Task: estimate the DFT (PBEsol) result for a Zn_Ga center in cubic Rh7Ga (No. 225) (1/4 substitution).
Answer: density of states within about 0.4 eV of the Fermi level 1.036 states/eV per atom

Q: What does DFT (PBEsol) give for a Hg_Ga center in Heusler FeCo2Ga (1/8 substitution)?
A: The density of states within about 0.4 eV of the Fermi level is 0.510 states/eV per atom, the spin polarisation near the Fermi level is -8.78 %, the net spin moment of the cell is 39.54 μB and the largest spin moment on one atom is 2.787 μB.

Task: estimate the DFT (LDA) result for rhombohedral Y8BTe4S3 (No. 166).
Answer: density of states within about 0.4 eV of the Fermi level 0.337 states/eV per atom

Q: What does WC give for a Hf_Nb center (site 1 of 5) in trigonal Nb5V3C3N5 (No. 156) (20% Hf doping)?
A: The density of states within about 0.4 eV of the Fermi level is 0.578 states/eV per atom.